Simulation summary

| Compound | Space group | System | Functional | Remark | Calculated direct band gap [eV] |
|---|---|---|---|---|---|
| MgCd2Zn5Se8 | P3m1 | - | HSEsol | - | 1.780 |
| Zr4SSe7 | - | sheet | HSE06 | - | 1.272 |
| In$_2$B$_4$N$_3$P$_3$ | Amm2 | under an applied pressure of 2 GPa | r²SCAN+rVV10 | - | 0.723 |
| ordered SnSe$_{0.5}$Te$_{0.5}$ | Amm2 | (001)-plane biaxial strain: +1.5% | rev-vdW-DF2 | doubtful | 0.434 |